r2SCAN+rVV10 predicts that BiScSnO5 (P21/c) has a density of 7.34 g/cm³, an energy above competing phases of 10 meV/atom and a cohesive energy of 5.45 eV/atom.
Experimentally, ZrO2 (P21/c) has a density of 5.73 g/cm³ (baddeleyite, single crystal, approximate, natural mineral). r2SCAN+U predicts that monoclinic zirconia (P21/c) has a density of 5.78 g/cm³.